First-principles data

When the interface between Ta(110) and ZrO2(001) (tetragonal zirconia structure) is calculated with r²SCAN+rVV10, the interfacial spacing d is 1.35 Å.
When Mo(110) on Y2O3(110) (bixbyite structure) is calculated with r²SCAN+rVV10, the interfacial spacing d is 2.31 Å.
When the interface between Rh(001) and Y2Si2O7(110) (thortveitite structure) is calculated with r²SCAN+rVV10, the interfacial spacing d is 2.10 Å.
When the interface between TiN(001) and ZrO2-terminated BaZrO3(001) (cubic perovskite structure) is calculated with r²SCAN+rVV10, the interfacial spacing d is 2.23 Å.
When Cu(001) on ZnF2(100) (rutile structure) is calculated with r²SCAN+rVV10, the interfacial spacing d is 1.86 Å.
We ran r²SCAN+rVV10 on the interface between Rh(001) and In2O3(0001) (corundum structure) and found that its interfacial spacing d is 1.96 Å.
We ran r²SCAN+rVV10 on the interface between V(110) and NaTaO3(001) (orthorhombic perovskite structure) and found that its interfacial spacing d is 1.20 Å.
We ran r²SCAN+rVV10 on TiN(001) on Sr-ended SrZrO3(101) (orthorhombic perovskite structure) and found that its interfacial spacing d is 2.29 Å.
We ran r²SCAN+rVV10 on the interface between V(110) and Ti-terminated Ti2AlC(0001) (211 MAX structure) and found that its interfacial spacing d is 2.39 Å.
When the interface between Pt(001) and Nb2O5(110) (B-type pentoxide structure) is calculated with r²SCAN+rVV10, the interfacial spacing d is 2.10 Å.
We ran r²SCAN+rVV10 on the interface between Ag(111) and TiO2(101) (rutile structure) and found that its interfacial spacing d is 2.17 Å.
When the interface between Y(0001) and LiYF4(101) (scheelite structure) is calculated with r²SCAN+rVV10, the interfacial spacing d is 1.71 Å.
We ran r²SCAN+rVV10 on the interface between Mo(110) and CaWO4(112) (scheelite structure) and found that its interfacial spacing d is 1.28 Å.
When the interface between Fe(110) and Al2O3(01−12) (corundum structure) is calculated with r²SCAN+rVV10, the interfacial spacing d is 2.04 Å.
We ran r²SCAN+rVV10 on the interface between Rh(001) and SnO2-terminated BaSnO3(001) (cubic perovskite structure) and found that its interfacial spacing d is 2.07 Å.
We ran r²SCAN+rVV10 on the interface between Nb(110) and ThO2(111) (fluorite structure) and found that its interfacial spacing d is 1.58 Å.
We ran r²SCAN+rVV10 on the interface between W(110) and Ti-terminated CaTiO3(010) (orthorhombic perovskite structure) and found that its interfacial spacing d is 1.57 Å.
When the interface between Au(001) and Sr2TiO4(001) (K2NiF4 structure) is calculated with r²SCAN+rVV10, the interfacial spacing d is 2.53 Å.
We ran r²SCAN+rVV10 on the interface between Ru(0001) and HfGeO4(001) (scheelite structure) and found that its interfacial spacing d is 1.49 Å.
When the interface between W(110) and CaF2(110) (fluorite structure) is calculated with r²SCAN+rVV10, the interfacial spacing d is 2.29 Å.
When La(001) on YOF(0001) (rhombohedral oxyfluoride structure) is calculated with r²SCAN+rVV10, the interfacial spacing d is 2.39 Å.
When the interface between V(110) and KMgF3(110) (cubic perovskite structure) is calculated with r²SCAN+rVV10, the interfacial spacing d is 1.59 Å.
When W(110) on In2O3(110) (bixbyite structure) is calculated with r²SCAN+rVV10, the interfacial spacing d is 1.31 Å.
When the interface between TiN(001) and CaF2(110) (fluorite structure) is calculated with r²SCAN+rVV10, the interfacial spacing d is 2.12 Å.
When the interface between Ta(110) and MgO(110) (rock salt structure) is calculated with r²SCAN+rVV10, the interfacial spacing d is 2.16 Å.
We ran r²SCAN+rVV10 on the interface between W(110) and Zr-terminated CaZrO3(010) (orthorhombic perovskite structure) and found that its interfacial spacing d is 2.12 Å.
We ran r²SCAN+rVV10 on the interface between Hf(0001) and LiYF4(101) (scheelite structure) and found that its interfacial spacing d is 1.66 Å.
We ran r²SCAN+rVV10 on the interface between Rh(001) and Mg2SiO4(100) (olivine structure) and found that its interfacial spacing d is 2.10 Å.
When the interface between Rh(111) and La2O3(0001) (A-type sesquioxide structure) is calculated with r²SCAN+rVV10, the interfacial spacing d is 2.19 Å.
When the interface between NiAl(110) and Al2O3(11−20) (corundum structure) is calculated with r²SCAN+rVV10, the interfacial spacing d is 1.80 Å.
When the interface between Pb(111) and Ca-terminated CaSnO3(010) (orthorhombic perovskite structure) is calculated with r²SCAN+rVV10, the interfacial spacing d is 2.85 Å.
When the interface between Cu3Au(111) and Al2O3(11−20) (corundum structure) is calculated with r²SCAN+rVV10, the interfacial spacing d is 1.96 Å.